First-principles data

* ligand redistribution SiH3I(g) + AlH3(g) → SiH4(g) + AlH2I(g): transition-state theory with Eckart tunneling on ωB97M-V//ωB97X-D3(BJ) (remark: not checked against measurements) log10 of the ratio of reaction rate to collision rate at 100 °C in the high-pressure limit -5.0, log10 of the ratio of reaction rate to collision rate at 200 °C in the high-pressure limit -4.7, log10 of the ratio of reaction rate to collision rate at 300 °C in the high-pressure limit -4.4, log10 of the ratio of reaction rate to collision rate at 400 °C in the high-pressure limit -4.2
* gas-phase oxidative addition Cu(hfac) + CH3CH2I → Cu(C2H5)(hfac)I, hfac: hexafluoroacetylacetonate: transition-state theory with Eckart tunneling on ωB97M-V//ωB97X-D3(BJ) (remark: this method missed its lab check on rates; overstated, as the saddle lies below the reactants; may be far slower at low pressure; backside and radical paths weren't searched) log10 of the ratio of reaction rate to collision rate at 100 °C in the high-pressure limit -1.7, log10 of the ratio of reaction rate to collision rate at 200 °C in the high-pressure limit -2.6, log10 of the ratio of reaction rate to collision rate at 300 °C in the high-pressure limit -3.2, log10 of the ratio of reaction rate to collision rate at 400 °C in the high-pressure limit -3.6
* gas-phase reaction MoO2Br2 + SiCl(OSiH3)3 → MoO(OSi(OSiH3)3)Br2Cl, second reactant: a molecular model of a chloride; surface modeled: silica: transition-state theory with Eckart tunneling on ωB97M-V//ωB97X-D3(BJ) (remark: not checked against measurements; another of the model's groups binds in the highest saddle, which may lie too low) log10 of the ratio of reaction rate to collision rate at 100 °C in the high-pressure limit -19.5, log10 of the ratio of reaction rate to collision rate at 200 °C in the high-pressure limit -17.1, log10 of the ratio of reaction rate to collision rate at 300 °C in the high-pressure limit -15.4, log10 of the ratio of reaction rate to collision rate at 400 °C in the high-pressure limit -14.3
* the gas-phase ligand exchange WO(CH3)F3 + Al(CH3)3 → WO(CH3)2F2 + Al(CH3)2F: transition-state theory with Eckart tunneling on ωB97M-V//ωB97X-D3(BJ) (ωB97X-V for some structures) (remark: not checked against measurements; overstated, as the saddle lies below the reactants) log10 of the ratio of reaction rate to collision rate at 100 °C in the high-pressure limit -0.1, log10 of the ratio of reaction rate to collision rate at 200 °C in the high-pressure limit -1.0, log10 of the ratio of reaction rate to collision rate at 300 °C in the high-pressure limit -1.8, log10 of the ratio of reaction rate to collision rate at 400 °C in the high-pressure limit -2.4